Calculated properties

We ran DFT-HSE06 on a neutral Mo vacancy in NbW3MoC5 (P3m1) (40-atom cell) and found that its DOS within ~0.4 eV of E_F is 0.213 states/eV per atom.
When Re substituting for Ga in spinel ZnGa2O4 (Fd-3m) (6.25% Re) is calculated with DFT-r2SCAN, the unit-cell edge length a is 8.360 angstrom, the average distance from the impurity site to the 6 nearest atoms is 2.073 angstrom and the change in cell volume per atom is 1.136 %.
When the point defect W_Au in L12 AuCu3 (#221) (1 out of 8) is calculated with DFT (LDA), the DOS within ~0.4 eV of E_F is 0.381 states/eV per atom.
When the (110) surface plane of Ni2Ge3O8 (#12) (4.9 Å thick) is calculated with HSE03, the VBM depth below vacuum is 7.48 eV.
We ran HISS on the (001) surface plane of Sc2NO (#15) (11.1 Å thick) (remark: doubtful: it includes the strain energy of another functional's geometry) and found that its surface energy σ is 1.43 J m⁻².
When a neutral H interstitial in YCo4Ga8 (I4/mmm) (26-atom cell, from the pure elements) is calculated with DFT-HSE06 (remark: doubtful: it includes the strain energy of another functional's geometry), the energy of formation is 0.00 eV.
When Ga2Te5 (#12) is calculated with r²SCAN+D3(BJ), the ΔE_f is -0.28 eV per atom.
When ordered MnCoSi0.5Ge0.5 (#187) is calculated with DFT (LDA), the DOS within ~0.2 eV of E_F is 0.858 states/eV per atom, the spin polarization near E_F is -20.29 % and the highest spin magnetic moment among all atomic sites is 2.091 μ_B.
We ran EAM (force field) on Pt3Au (Pm-3m) and found that its Debye temperature from elastic constants is 203.9 K.
We ran DFT-PBEsol on Ni substituting for Au in CaMg2Au2 (P2/m) (1 in 12) and found that its substitution energy E_sub is 1.25 eV.
We ran DFT-r2SCAN on the (001) surface plane of NiCu3 (#59) (17.2 Å thick) and found that its mean NN distance is 2.471 angstrom, its extent of the slab's atomic coordinates along the surface normal is 15.60 angstrom and its shortest nearest-neighbor distance is 2.426 angstrom.
When the (110) surface plane of Fe2CoNi4 (#139) (3.5 Å thick) is calculated with DFT-PBEsol, the DOS within ~0.2 eV of E_F is 1.528 states/eV per atom, the spin polarization near E_F is -72.73 % and the highest spin magnetic moment among all atomic sites is 2.893 μ_B.
When Ba substituting for Ca in Ca2Rh3Pt (R-3m) (1 in 8) is calculated with optB88-vdW, the DOS within ~0.4 eV of E_F is 0.864 states/eV per atom.
We ran DFT-r2SCAN on the neutral point defect La_Y in La5Y3Sb8 (#166) (32-site supercell, all Δμ = 0 relative to the elemental phases) and found that its energy of formation is -0.21 eV.
We ran DFT-r2SCAN on the (001) surface of Au3Cu2 (C2/m) (13.4 Å film) and found that its E_vac − E_F is 4.83 eV.
When ordered Ga0.5Al0.25In0.25Se0.5S0.5 (#8) is calculated with rev-vdW-DF2, the average volume per atom is 24.5 A^3/atom.
We ran DFT-HSE06 on the neutral point defect Va_Cd (site 6 of 6) in Cd6HgTe7 (#160) (cell size N_atoms = 42) and found that its computed widest gap in the density of states around E_F is 0.862 eV and its computed gap between the highest occupied and lowest unoccupied levels is 0.000 eV.
We ran DFT-HSE06 on the (100) surface plane of BaZn3Ga (#107) (9.0 Å thick) (remark: doubtful) and found that its DOS within ~0.2 eV of E_F is 0.499 states/eV per atom.
When the (110) surface plane of Zr2TaFe (#99) (6.6 Å thick) is calculated with DFT (LDA), the DOS within ~0.2 eV of E_F is 1.149 states/eV per atom and the highest spin magnetic moment among all atomic sites is 0.002 μ_B.
We ran DFT (LDA) on Si4As3NO2 (P1) and found that its average volume per atom is 17.3 A^3/atom.
We ran DFT-HSE06 on As substituting for Te (site 5 of 6) in MgZn5Te6 (P3m1) (1 in 18) and found that its computed gap between the highest occupied and lowest unoccupied levels is 0.000 eV.
We ran r²SCAN+D3(BJ) on the point defect Se_Ge in GeS2 (#137) (1 out of 8) and found that its substitution energy E_sub is 2.74 eV.
We ran HSE03 on the neutral point defect O_i in VNbMo2O10 (#99) (cell size N_atoms = 28) and found that its net μ_spin per cell is 2 μ_B and its highest spin magnetic moment among all atomic sites is 0.764 μ_B.
When a neutral Pt vacancy (site 1 of 3) in Sr2Pt4AlSi3 (P-4m2) (30-atom cell, from the pure elements) is calculated with DFT-PBEsol, the energy of formation is 1.91 eV.